Computed values

Formula & Symmetry & expt. & Functional & Result \\
\hline
GaSbTe & Pmc21 & - & rev-vdW-DF2 & ρ 5.30 g cm⁻³; E_hull (compound itself excluded from the hull) 24 meV per atom \\
hexagonal NaEuZnO₃ & P6₃mc & - & DFT-r2SCAN & ρ 5.84 g cm⁻³; E_hull (compound itself excluded from the hull) 48 meV per atom; cohesion energy 4.42 eV/atom \\
GdNi5 & P6/mmm & density 9.07 g/cm³ (CaCu5 type, X-ray density from lattice constants) & DFT-r2SCAN & ρ 9.35 g cm⁻³; cohesion energy 4.82 eV/atom; Fermi-level density of states 0.71 per eV per atom \\
trigonal BaFeO₃ & P-3m1 & BaFeO3 (perovskite type): density 6.303 g/cm³ (X-ray cell volume) & r2SCAN+U & ρ 5.67 g cm⁻³; E_hull (compound itself excluded from the hull) 76 meV per atom \\
rhombohedral Ta₅W₂Re₂Sn & R-3m & - & DFT-r2SCAN & ρ 17.21 g cm⁻³; cohesion energy 7.61 eV/atom; Fermi-level density of states 0.33 per eV per atom \\
orthorhombic Y₃Mn₂As₂F₇ & Immm & - & r2SCAN+U & ρ 4.36 g cm⁻³ \\
hexagonal Co₄H & P6₃/mmc & - & DFT-r2SCAN & ρ 8.85 g cm⁻³; E_hull (compound itself excluded from the hull) 62 meV per atom; cohesion energy 4.19 eV/atom; Fermi-level density of states 0.63 per eV per atom \\
orthorhombic Cs₅Cd₂Tl₁₁ & Amm2 & - & r2SCAN+rVV10 & ρ 7.76 g cm⁻³; E_hull (compound itself excluded from the hull) -23 meV per atom; cohesion energy 1.99 eV/atom; Fermi-level density of states 0.25 per eV per atom \\